First-principles data

Task: estimate the r²SCAN result for hexagonal V5Si3N (P6_3/mcm).
Answer: formation enthalpy -0.78 eV per atom

Task: estimate the vdW-DF-cx result for orthorhombic sodium sulfide (Na2S) (Pnma).
Answer: formation enthalpy -1.09 eV per atom
As measured, Na2S (Fm-3m) has a formation enthalpy of -89.8 kcal/mol (291 K).

Task: estimate the r²SCAN result for orthorhombic Tl2GeO3 (Cmc2_1).
Answer: formation enthalpy -1.32 eV per atom

Task: estimate the r2SCAN+rVV10 result for Tb4Se5 (I4/m).
Answer: formation enthalpy -2.17 eV per atom

Q: What does r²SCAN give for tetragonal MnInAlS4 (I-4)?
A: The formation enthalpy is -1.04 eV per atom.

Q: What does HSE06+D3 give for InI2 (Pnna)?
A: The formation enthalpy is -0.55 eV per atom.

Task: estimate the r²SCAN result for tetragonal Sr2CoScAsO3 (P4/nmm).
Answer: formation enthalpy -2.56 eV per atom

Q: What does r²SCAN give for trigonal Mn4Ta2O9 (P-3c1)?
A: The formation enthalpy is -2.52 eV per atom.